Compound  Space group  Method  Result
LaCl2I  R-3m, rhombohedral  HSE06+D3(BJ)  elastic tensor component C13 13.62 GPa; elastic tensor component C33 31.56 GPa; elastic tensor component C44 12.77 GPa; ν (Hill average) 0.381
CdAlSbSe  R3m, rhombohedral  GGA-PBEsol  elastic tensor component C13 32.09 GPa; elastic tensor component C33 95.45 GPa; elastic tensor component C44 19.09 GPa; ν (Hill average) 0.312; polycrystalline longitudinal sound velocity 4.060 km s⁻¹; transverse acoustic velocity vT in polycrystalline form 2.123 km s⁻¹
TeAsI  P63mc  DFT-LDA  elastic tensor component C13 15.26 GPa; elastic tensor component C33 37.66 GPa; elastic tensor component C44 14.20 GPa; ν (Hill average) 0.251
Sc4YN5  I4/m, tetragonal  r²SCAN  elastic tensor component C13 102.9 GPa; elastic tensor component C33 386.8 GPa; elastic tensor component C44 161.2 GPa; ν (Hill average) 0.193; polycrystalline longitudinal sound velocity 9.342 km s⁻¹; transverse acoustic velocity vT in polycrystalline form 5.761 km s⁻¹
CsLiSe  P4/nmm, tetragonal  rSCAN  elastic tensor component C13 13.51 GPa; elastic tensor component C33 27.99 GPa; elastic tensor component C44 10.37 GPa; ν (Hill average) 0.243; polycrystalline longitudinal sound velocity 2.980 km s⁻¹; transverse acoustic velocity vT in polycrystalline form 1.737 km s⁻¹
YNi2Zn  R-3m  GGA-PBEsol  elastic tensor component C13 56.05 GPa; elastic tensor component C33 131.9 GPa; elastic tensor component C44 31.31 GPa; direction-averaged Drude plasma frequency 4.745 eV; Drude ħω_p (ab-plane component) 5.360 eV; Drude ħω_p (c-axis component) 3.176 eV
K2AgYI6  R3, rhombohedral  GGA-PBEsol  elastic tensor component C13 15.89 GPa; elastic tensor component C33 22.22 GPa; elastic tensor component C44 4.87 GPa; ν (Hill average) 0.399; polycrystalline longitudinal sound velocity 2.449 km s⁻¹; transverse acoustic velocity vT in polycrystalline form 1.003 km s⁻¹
Cd7SeTe6  R3m, rhombohedral  GGA-PBEsol  elastic tensor component C13 29.05 GPa; elastic tensor component C33 69.08 GPa; elastic tensor component C44 12.34 GPa; ν (Hill average) 0.349; polycrystalline longitudinal sound velocity 3.248 km s⁻¹; transverse acoustic velocity vT in polycrystalline form 1.565 km s⁻¹
ordered NaIn0.5Ga0.5Te2  I-4, tetragonal  GGA-PBEsol  elastic tensor component C13 19.47 GPa; elastic tensor component C33 17.36 GPa; elastic tensor component C44 9.45 GPa; ν (Hill average) 0.380; polycrystalline longitudinal sound velocity 2.515 km s⁻¹; transverse acoustic velocity vT in polycrystalline form 1.108 km s⁻¹
W2IrCo  I4/mmm, tetragonal  HSE  elastic tensor component C13 213.7 GPa; elastic tensor component C33 596.4 GPa; elastic tensor component C44 211.0 GPa; ν (Hill average) 0.274; polycrystalline longitudinal sound velocity 5.594 km s⁻¹; transverse acoustic velocity vT in polycrystalline form 3.122 km s⁻¹
V2CGa  R-3m  GGA-PBEsol  elastic tensor component C13 110.8 GPa; elastic tensor component C33 319.7 GPa; elastic tensor component C44 72.15 GPa; direction-averaged Drude plasma frequency 4.061 eV; Drude ħω_p (ab-plane component) 4.027 eV; Drude ħω_p (c-axis component) 4.129 eV
Cs2K2ZnSb2  R-3m, rhombohedral  DFT-LDA  elastic tensor component C13 6.22 GPa; elastic tensor component C33 38.07 GPa; elastic tensor component C44 4.61 GPa; ν (Hill average) 0.299; polycrystalline longitudinal sound velocity 2.636 km s⁻¹; transverse acoustic velocity vT in polycrystalline form 1.412 km s⁻¹